## MgZn2Te3 (C222_1, no. 20)
HSE06 results
V/N: 30.6 Å³/atom

## In3Ga3P2As4 (P3m1, no. 156), point defect V_{Ga} (q = 0) (site 2 of 3), 48-atom cell
PBEsol results
remark: doubtful: the moment doesn't fit the electron count, so bands are partly filled on this k-mesh
M_tot per cell: 0.544 μ_B
largest local magnetic moment (spin contribution): 0.051 μ_B

## Pb2CdS3 (Immm, no. 71)
r2SCAN results
hole conductivity effective mass (directional harmonic mean): 0.297 mₑ

## CrTi2ZrN4 (R3m, no. 160)
PBEsol results
density of states N(E) averaged over approximately EF ± 0.2 eV: 0.334 states/eV per atom
spin polarization near the Fermi level: -18.19 %
largest local magnetic moment (spin contribution): 1.946 μ_B

## IrRhZnAl (F-43m, no. 216), point defect Ag_{Rh}, 1 in 8
optPBE-vdW results
remark: doubtful
energy of substitution: 1.27 eV

## Li2AgAsSeS3 (Cm, no. 8)
WC results
remark: doubtful: it includes the strain energy of another functional's geometry
formation energy: -0.55 eV per atom

## Ba5Ga5Si (P-6m2, no. 187), point defect Si_{i} (q = 0), 33-atom cell, from the pure elements
PBEsol results
energy of formation: 0.26 eV

## K2NaGaI4 (P2/m, no. 10), point defect Se_{I} (next to 2 Ga, 3 K and 1 Na), 6.25% Se
r2SCAN results
cell parameter a: 8.261 Å
b-axis length: 4.796 Å
lattice parameter c: 8.335 Å
⟨d⟩ from the doped site to its 6 NNs: 3.164 Å
change in average atomic volume: -2.032 %

## In10Sn4Bi (I4/m, no. 87)
optB88-vdW results
remark: doubtful: it includes the strain energy of another functional's geometry
formation energy: 0.10 eV per atom

## AuSe6Br2 (P-1, no. 2), point defect Au_{i} (q = 0), 27-atom cell
rVV10 results
remark: doubtful: the average over energy may be far from the value at the Fermi level itself, and can even change the other way
density of states N(E) averaged over approximately EF ± 0.4 eV: 0.301 states/eV per atom

## rhombohedral tungsten(IV) sulfide
r²SCAN+D3(BJ) results
cell parameter a: 3.171 Å
lattice parameter c: 18.56 Å
mass per unit volume: 7.646 g/cm^3
mean nearest-neighbor separation: 2.405 Å
average distance between S and its 3 nearest neighbours: 2.405 Å
measured: a = 3.162, c = 18.5 Å (rhombohedral), density 7.73 g/cm³ (3R)

## InAl4BAs6 (P3m1), Zn substituting for In, 1 in 4
MACE-MPA-0 (machine-learned potential) results
energy of substitution: -0.42 eV

## Y3Cu4Si4 (C2/m, no. 12), point defect Ca_{Y} (12-fold site), 1 in 9
PBEsol results
density of states N(E) averaged over approximately EF ± 0.4 eV: 0.290 states/eV per atom

## MgZn2Se2Te (P3m1)
r2SCAN results
cell parameter a: 4.177 Å
lattice parameter c: 20.59 Å

## FeCo4Ni7 (P-1), (001) surface, 6.0 Å film
HSE06 results
remark: doubtful: it includes the strain energy of another functional's geometry
surface formation energy: 1.69 J m-2

## TaIrGe (F-43m, no. 216), point defect Pt_{Ir}, 1 in 8
PBEsol results
remark: doubtful
energy of substitution: 0.96 eV

## Ti2NbPd9 (P4/mmm), neutral Nb vacancy, 48-atom cell
r2SCAN results
remark: doubtful
density of states N(E) averaged over approximately EF ± 0.4 eV: 0.584 states/eV per atom

## Hf2Al (I4/mcm, no. 140)
PBEsol results
V/N: 19.8 Å³/atom

## TiCl2 (titanium(II) chloride) (R3m, no. 160), nanosheet, 3 layers
rVV10 results
calculated bandgap energy: 0.77 eV

## Y2CoNiSn (Pm, no. 6)
HSE06 results
remark: doubtful: it includes the strain energy of another functional's geometry
mixing enthalpy with respect to Cmmm Y2Ni2Sn and Cmmm Y2Co2Sn: 181.3 meV per atom

## KCaBr3 (potassium calcium bromide) (R-3, no. 148), point defect V_{Br} (q = 0), 30-atom cell
PBEsol results
M_tot per cell: 1 μ_B
largest local magnetic moment (spin contribution): 0.051 μ_B

## CoPS (cobalt phosphosulphide) (P2_1/c, no. 14), (010)-oriented surface, 13.4 Å film
LDA results
remark: doubtful: it includes the strain energy of another functional's geometry
surface formation energy: 1.84 J m-2

## Sc4SiAsS2 (P2/m, no. 10)
r2SCAN results
cell parameter a: 6.558 Å
b-axis length: 3.775 Å
lattice parameter c: 6.583 Å

## Ba2NiF6, (0001) film, about 9 Å thick (on the ordered crystal's own axes)
PBEsol results
remark: doubtful
vertical height h between the lowest and highest atoms: 6.660 Å